With HSE, we obtain for Ce6PtZrO15 [Fmmm] a calculated band gap of 1.87 eV.
With HSE, we obtain for CuHf₃V₈O₂₄ [P1̄, #2] a calculated band gap of 2.40 eV.
With HSE, we obtain for GdAg₁₆Cd₇InSn₇Te₁₆Se₁₆ [Cmm2, #35] a calculated band gap of 0.60 eV.
With HSE, we obtain for LiBiAl₆V₈O₃₂ [R3, #146] a calculated band gap of 2.98 eV.